Calculated properties

Formula  Case  Functional  γ_surf [J m-2]
(110) chalcopyrite cadmium germanium arsenide surface  slab thickness = 12.6 Å  r²SCAN+D3(BJ)-ATM  0.7
(001) r-TiAl2 surface  slab thickness = 12.1 Å  PET-OMat-S (machine-learned potential)  1.5